First-principles data

Calculations on N on O's site in hexagonal La2O3 [P-3m1] (net spin 1 μB at charge +4 and 2 μB at charge +3, in a metastable form at charge +4) with DD-r2SCAN (remark: may be a broken-symmetry spin state; one charge is never the lowest (negative U); such values missed their lab check) yield an emission width at 0 K (electron capture at charge +4) of 0.46 eV.